Calculated properties

Ag<sub>2</sub>BiF<sub>8</sub> in C2/m / r²SCAN+D3(BJ) / formation energy -1.67 eV/atom